{"formula": "Cl-covered Si(001)-2×1", "case": "neutral As atom on Si's site, 2.36 nm² cell", "xc": "HSE06-D3(BJ)//r2SCAN+rVV10", "remark": "r2SCAN+rVV10 missed its lab check; its electronic state is in doubt", "segregation energy from the ninth atomic layer to the top atomic layer (negative if favourable) [eV]": 0.80, "segregation energy from the ninth atomic layer to the second atomic layer (negative if favourable) [eV]": -0.10, "segregation energy from the ninth atomic layer to the third atomic layer (between the dimer rows) (negative if favourable) [eV]": 0.11, "segregation energy from the ninth atomic layer to the third atomic layer (under a dimer row) (negative if favourable) [eV]": -0.13, "segregation energy from the ninth atomic layer to the fourth atomic layer (between the dimer rows) (negative if favourable) [eV]": 0.06, "segregation energy from the ninth atomic layer to the fourth atomic layer (under a dimer row) (negative if favourable) [eV]": -0.05}
{"formula": "clean Si(001)-2×1, strained by +1.5% in its plane", "case": "neutral Ge atom on Si's site, 2.44 nm² cell", "xc": "RPBE//r2SCAN+rVV10", "remark": "r2SCAN+rVV10 missed its lab check", "segregation energy from the ninth atomic layer to the top atomic layer (negative if favourable) [eV]": -0.41, "segregation energy from the ninth atomic layer to the second atomic layer (negative if favourable) [eV]": -0.04, "segregation energy from the ninth atomic layer to the third atomic layer (between the dimer rows) (negative if favourable) [eV]": -0.06, "segregation energy from the ninth atomic layer to the third atomic layer (under a dimer row) (negative if favourable) [eV]": 0.04, "segregation energy from the ninth atomic layer to the fourth atomic layer (between the dimer rows) (negative if favourable) [eV]": -0.05, "segregation energy from the ninth atomic layer to the fourth atomic layer (under a dimer row) (negative if favourable) [eV]": 0.03}